According to HSEsol, intermetallic MnCo (Pmma) (+1% biaxial strain in the (001) plane) has a calculated band-gap energy of 0.00 eV.